Simulation summary

- hydroxylated monoclinic HfO2(001), with 7.6 bridging OH per nm², then modified (OH replaced by F: 5.7 per nm²), recoil ejection of Hf from the surface, kick along the outward normal to the Hf atom, which has 4 Hf-O and 2 Hf-F bonds to the surface and lies 1.16 Å below the highest atom, 1.06 nm² cell at 0 K, one trajectory after a recoil of 21.52 eV, the departing fragment being the kicked atoms with any ligands that hung on them, less any that have broken away: r2SCAN molecular dynamics (remark: may be off, as the trajectory didn't conserve energy well) greatest force pulling the departing fragment back 7.64 eV/Å, rise of the departing fragment at the greatest force 2.74 Å